DFT results

1. m-hafnium dioxide, Ta substitutional on Hf next to a N interstitial defect (Ta_{Hf}–N_{i}), charge +1, spin 1/2, about C1 symmetry, nucleus: Ta with 7 O at 2.00 to 2.27 Å and 1 N at 2.10 Å, part of the defect, 2.1 Å from the atom with the most spin: HSE06 (remark: transition-metal guests' couplings missed their lab check; this charge is never the stable one; the PAW potential made test molecules' isotropic parts too large; the isotropic part lacks core polarization; in a test radical the isotropic part was over 25% off the all-electron value) A(¹⁸¹Ta) principal component (smallest in magnitude) -31.5 MHz, intermediate-magnitude principal value of the ¹⁸¹Ta hyperfine coupling tensor -35.0 MHz, largest-magnitude principal value of A(¹⁸¹Ta) -38.4 MHz
2. m-zirconium oxide, Mg substitutional on Zr next to a Ta substitutional on Zr (MgZr–TaZr), charge 0, spin 1/2, about C1 symmetry, nucleus: Ta with 7 O at 1.87 to 2.29 Å, part of the defect, 4.26 Å from the atom with the most spin: HSE06 (remark: transition-metal guests' couplings missed their lab check; this charge is never the stable one; the PAW potential made test molecules' isotropic parts too large; the isotropic part lacks core polarization; in a test radical the isotropic part was over 25% off the all-electron value) A(¹⁸¹Ta) principal component (smallest in magnitude) -0.20 MHz, intermediate-magnitude principal value of the ¹⁸¹Ta hyperfine coupling tensor -0.26 MHz, largest-magnitude principal value of A(¹⁸¹Ta) -0.55 MHz